formula & symmetry & theory & calculated band gap [eV] \\
\hline
monoclinic C15H11BrF3NO2S & P21, No. 4 & hybrid DFT (HSE06) & 4.66 \\
rhombohedral Mg2ZnIrO6 & R3, No. 146 & hybrid DFT (HSE06) & 1.86 \\
tetragonal NiAl14 & P42/mnm, No. 136 & DFT (r2SCAN) & 0.00 \\
cubic V4SbTe8 & F-43m, No. 216 & hybrid DFT (HSE06) & 0.00 \\